Computed values

At the r2SCAN+rVV10 level, (Sr, Hf) co-doped layered hexagonal GaN with 8.33% Sr and 8.33% Hf on the cation sites, layers held flat (zero stress, one Ga40Sr4Hf4N48 special quasirandom structure (SQS)) shows an effective coordination number of N of 3.5 and an average bond length of N of 1.981 Å.